DFT results

Crystal & Space group & Theory & E − E(R3 ordering) [meV/atom] \\
\hline
GaAl₃O₆ & R32 & GGA-PBE & 7.612 \\